When Ga<sub>3</sub>AsBi<sub>2</sub> (#119) is calculated with LAK, the computed band-gap energy is 0.00 eV.